Calculated properties

Task: estimate the HSE06 result for Ir₃Mn₃Zr₃Si₂Ge (space group Imm2).
Answer: mean Si–neighbor distance (8 nearest neighbors) 2.645 Å